- a-InZnO (In:Zn = 1:5), O atom (bonded to 4 Zn; 2.78 Å from the defect) at an O vacancy with one H 2.3 Å away (charge -1; as H on metal; the missing O was bonded to 1 In and 4 Zn; the metals nearest to the vacant site are Zn at 1.5 Å, Zn at 1.7 Å, Zn at 2.0 Å, Zn at 2.4 Å and In at 2.4 Å): HSE06 on r2SCAN geometries (remark: such values missed their lab check; a learned potential made the glass; it may ionize in a larger cell; metals trap two of the electrons, and in HSE06 such forms are almost never as stable as charge +1) quadrupole coupling C_Q of ¹⁷O 3.90 MHz
- amorphous In-Ga-Zn oxide (In:Ga:Zn = 5:1:3), O atom (bonded to 1 In, 1 Ga and 1 Zn at 1.84 to 2.11 Å), defect-free, quenched sample 5: r2SCAN with semicore states (remark: such values missed their lab check; a learned potential made the glass) quadrupole coupling C_Q of ¹⁷O 5.45 MHz